Simulation summary

Within r²SCAN+rVV10, the reaction [C4H9S]* + Ru(chd)(CO)3 → [C4H9S]Ru(chd)(CO)2* + CO (Ru(chd)(CO)3 = tricarbonyl(1,3-cyclohexadiene)ruthenium) at a full inhibitor layer of butanethiol (bound by BuSH → C4H9S* + ½ H2; 5.6 per nm²), less one molecule per cell, on clean TiN(100) (A = 1.78 nm² per cell) (remark: an unconfirmed saddle; the reference layer relaxed to a lower form) is found to have a Ru–S distance between the reacting atoms in the transition state of 3.49 Å and a Ru–C distance between the reacting atoms in the transition state of 2.59 Å.
Within r²SCAN+rVV10, the reaction [S]* + Ru(tmm)(CO)3 → [S]Ru(tmm)(CO)2* + CO (Ru(tmm)(CO)3 = tricarbonyl(trimethylenemethane)ruthenium) at a full inhibitor layer of benzenethiol (bound by PhSH → C6H5* + S* + ½ H2; 1.9 per nm²) on bare Ru(0001) surface (A = 1.57 nm² per cell) (remark: an unconfirmed saddle) is found to have a Ru–S distance between the reacting atoms in the transition state of 2.94 Å and a Ru–C distance between the reacting atoms in the transition state of 2.65 Å.